GAM predicts that the (1 0 0) surface plane of AuAg8 (I4/mmm) (12.9 Å thick) (remark: doubtful: it includes the strain energy of another functional's geometry) has a surface formation energy of 0.73 J m-2.
r2SCAN predicts that a neutral vacant N site (VN) (next to 3 Hf and 3 Zr) in Hf2Zr2N3 (P-1) (28-atom simulation cell, with respect to the elemental phases) (remark: doubtful) has a defect formation enthalpy ΔHf of 3.84 eV.
LDA gives β-diniobium carbide (P-31m) a density of electronic states g(E) within roughly 0.4 eV on either side of the Fermi level of 0.513 states/eV per atom.
BEEF-vdW predicts that the (1 1 0) surface plane of FeRh5Ga4 (P4/mmm) (6.3 Å thick) (remark: doubtful: it includes the strain energy of another functional's geometry) has a surface formation energy of 1.38 J m-2.